rev-vdW-DF2 predicts that a 2D form of HfVSe4 (C2/m, #12) (1 layer thick) has a mean density of states in a window of roughly ±0.2 eV centred on EF of 0.458 states/eV per atom, a spin polarization near the Fermi level of 78.48 % and a maximum spin magnetic moment on a single atom of 1.199 μ_B.

DFT (LDA) predicts that the (1 0 0) surface plane of Mn2CuSn (Ama2, #40) (6.4-Å-thick slab) has a mean density of states in a window of roughly ±0.2 eV centred on EF of 0.817 states/eV per atom, a spin polarization near the Fermi level of -27.21 % and a maximum spin magnetic moment on a single atom of 3.758 μ_B.

optB88-vdW predicts that the (10-10) surface plane of La2Sn (P63/mmc, #194) (19.7-Å-thick slab) has a mean density of states in a window of roughly ±0.2 eV centred on EF of 1.157 states/eV per atom.

DFT (PBE) predicts that the (0 0 1) surface plane of Fe2N (Pbcn, #60) (4.7-Å-thick slab) has a mean density of states in a window of roughly ±0.2 eV centred on EF of 1.059 states/eV per atom, a spin polarization near the Fermi level of -40.63 % and a maximum spin magnetic moment on a single atom of 2.270 μ_B.

DFT (LDA) predicts that the (1 0 0) surface plane of Na2Au3 (Immm, #71) (9.5-Å-thick slab) has a mean density of states in a window of roughly ±0.2 eV centred on EF of 0.193 states/eV per atom.

DFT (LDA) gives the (0 1 0) surface plane of HfTiSi2 (P21/m, #11) (5.5-Å-thick slab) a mean density of states in a window of roughly ±0.2 eV centred on EF of 0.531 states/eV per atom.

DFT (PBE) predicts that TaAl (P-6m2, #187) has a mean density of states in a window of roughly ±0.2 eV centred on EF of 0.502 states/eV per atom and an average Fermi velocity of 5.723 10⁵ m/s.

DFT (PBE) gives Nb2W3 (Fmmm, #69) a mean density of states in a window of roughly ±0.2 eV centred on EF of 0.525 states/eV per atom, a modulus of rigidity (Hill average) of 102.3 GPa, an isotropic Young's modulus in the Voigt–Reuss–Hill (VRH) scheme of 269.5 GPa, a Poisson's ratio (Voigt–Reuss–Hill average) of 0.318, a polycrystalline longitudinal sound velocity of 5.122 km/s and a polycrystalline shear wave velocity of 2.648 km/s.

PBE+SOC gives Nb2GeSe (Imm2, #44) (remark: doubtful) a mean density of states in a window of roughly ±0.2 eV centred on EF of 0.201 states/eV per atom.

DFT (PBEsol) predicts that the (11-20) surface plane of TaMoCN (P-6m2, #187) (7.2-Å-thick slab) has a mean density of states in a window of roughly ±0.2 eV centred on EF of 0.361 states/eV per atom.

DFT (PBEsol) predicts that the (0 1 0) surface plane of Fe3Ni2 (Fmmm, #69) (5.6-Å-thick slab) has a mean density of states in a window of roughly ±0.2 eV centred on EF of 1.176 states/eV per atom, a spin polarization near the Fermi level of -63.72 % and a maximum spin magnetic moment on a single atom of 2.822 μ_B.

DFT (LDA) predicts that the (11-20) surface plane of delafossite PdCoO2 (R-3m, #166) (7.0-Å-thick slab) has a mean density of states in a window of roughly ±0.2 eV centred on EF of 0.553 states/eV per atom.

DFT (PBE) gives the (1 0 0) surface plane of Co2NiAl (I4/mmm, #139) (5.3-Å-thick slab) a mean density of states in a window of roughly ±0.2 eV centred on EF of 1.355 states/eV per atom, a spin polarization near the Fermi level of -73.02 % and a maximum spin magnetic moment on a single atom of 1.457 μ_B.

PBE+SOC gives the (1 1 0) surface plane of B1 InP (5.9-Å-thick slab) a mean density of states in a window of roughly ±0.2 eV centred on EF of 0.682 states/eV per atom.

DFT (r2SCAN) gives the (0 0 1) surface plane of ZrTa2C3 (Immm, #71) (9.6-Å-thick slab) a mean density of states in a window of roughly ±0.2 eV centred on EF of 0.368 states/eV per atom.

DFT (PBE) predicts that the (1 1 1) surface plane of L12 VIr3 (8.8-Å-thick slab) has a mean density of states in a window of roughly ±0.2 eV centred on EF of 0.951 states/eV per atom.

rev-vdW-DF2 predicts that a sheet of PbSnSe2Te (R3m) (1 layer) has a mean density of states in a window of roughly ±0.2 eV centred on EF of 0.443 states/eV per atom.

DFT (PBEsol) gives C49-TiSi2 a mean density of states in a window of roughly ±0.2 eV centred on EF of 0.270 states/eV per atom.

DFT (PBE) predicts that BaSi (Cmcm) has a mean density of states in a window of roughly ±0.2 eV centred on EF of 0.306 states/eV per atom.

DFT (PBEsol) gives RhCo (P-6m2, #187) (remark: doubtful) a mean density of states in a window of roughly ±0.2 eV centred on EF of 1.237 states/eV per atom.

LDA (VWN) predicts that the (111) surface of L12 Fe3Pt (Pm-3m) (4.2 Å film) has a mean density of states in a window of roughly ±0.2 eV centred on EF of 1.357 states/eV per atom and a maximum spin magnetic moment on a single atom of 2.732 μ_B.

DFT (PBE) predicts that the (1 1 1) surface plane of awaruite (FeNi3) (4.0-Å-thick slab) has a mean density of states in a window of roughly ±0.2 eV centred on EF of 1.107 states/eV per atom and a maximum spin magnetic moment on a single atom of 2.852 μ_B.

DFT (PBE) gives a (100) film of RuP (about 8 Å thick, with As for the outermost P) a mean density of states in a window of roughly ±0.2 eV centred on EF of 0.783 states/eV per atom.

PBE+D3(BJ) gives a 2D form of Fe2PBr (P4mm, #99) (1 layer thick) a mean density of states in a window of roughly ±0.2 eV centred on EF of 0.610 states/eV per atom, a spin polarization near the Fermi level of -1.59 % and a maximum spin magnetic moment on a single atom of 2.334 μ_B.

DFT (PBEsol) gives CsK3 (P4/mmm) a mean density of states in a window of roughly ±0.2 eV centred on EF of 0.897 states/eV per atom.

DFT (LDA) gives a (100) film of AgCuAl (about 8 Å thick, with Ir for the outermost Ag) a mean density of states in a window of roughly ±0.2 eV centred on EF of 0.423 states/eV per atom.

DFT (PBEsol) gives the (11-20) surface plane of HfN (P63mc, #186) (6.9-Å-thick slab) a mean density of states in a window of roughly ±0.2 eV centred on EF of 0.467 states/eV per atom.

DFT (PBE) gives a thin (110)-oriented layer of BeAlB (approximately 9 Å thick, with Mg on the outermost Al sites) (remark: doubtful) a mean density of states in a window of roughly ±0.2 eV centred on EF of 0.272 states/eV per atom.

DFT (r2SCAN) predicts that a 2D form of HfNbSe4 (P2/m, #10) (2 ML) (remark: doubtful) has a mean density of states in a window of roughly ±0.2 eV centred on EF of 0.419 states/eV per atom.

DFT (LDA) gives Co3Pd4 (C2/m, #12) a mean density of states in a window of roughly ±0.2 eV centred on EF of 1.060 states/eV per atom, a spin polarization near the Fermi level of -69.61 % and a maximum spin magnetic moment on a single atom of 1.831 μ_B.

DFT (PBEsol) gives the (1 0 0) surface plane of IrO2 (P42/mnm, #136) (4.5-Å-thick slab) a mean density of states in a window of roughly ±0.2 eV centred on EF of 0.934 states/eV per atom.

revPBE+D3(BJ) gives the (1 1 0) surface plane of InTe (Fm-3m, #225) (4.4-Å-thick slab) (remark: doubtful) a mean density of states in a window of roughly ±0.2 eV centred on EF of 0.405 states/eV per atom.